According to HSE06-D3(BJ)//r2SCAN+rVV10 with a CCSD(T) cluster correction, the reaction SiH4(g) → SiH3* + H* (dissociative adsorption) at the two atoms of the upper terrace's last dimer (bare Si and bare Si) on otherwise H-saturated Si(001)(2×1) containing rebonded SB steps (lateral cell area of 4.73 nm²) (remark: not checked against measurements) has an adsorption energy prior to reaction, negative for binding of -0.28 eV and an energy of the product relative to the separated reactants of -2.17 eV.

At the rev-vdW-DF2//r2SCAN+rVV10 level, the reaction O-SiMe3* + Al2Me6 → O-Al2Me5* + SiMe4 (inhibitor's displacement; following O-H* + SiMe3(NMe2) → O-SiMe3* + HNMe2; the grafted Si is bonded to one O of the surface) on α-cristobalite SiO2(101) with 4.9 single silanols per nm² (1.63 nm² cell) (remark: not checked against measurements) shows an adsorption energy prior to reaction, negative for binding of -0.70 eV, a reaction energy ΔE, separated reactants → separated products of -0.39 eV, a best-site reaction energy including product desorption, from separated reactants to separated products (best of the sites found) of -0.70 eV, a reaction energy to the adsorbed product state, referenced to the separated reactants, before desorption of -0.85 eV and a desorption energy of the volatile product of 0.46 eV.